{"compound": "Al(C2H5)2(EtCp) adsorbed on Al/Ni-terminated NiAl(110)", "method": "rev-vdW-DF2", "remark": "a bond is so stretched that an adsorbate may be little more than its pieces; some starts fell apart, so it may be short-lived", "minimum adsorbate–surface Al–Ni distance [Å]": 2.39, "d_min(Al_ads-Al_surf) [Å]": 2.92, "minimum adsorbate–surface C–Al distance [Å]": 2.49, "minimum adsorbate–surface C–Ni distance [Å]": 2.09, "maximum Al-C bond length within the adsorbate [Å]": 2.02, "maximum C-C bond length within the adsorbate [Å]": 1.54}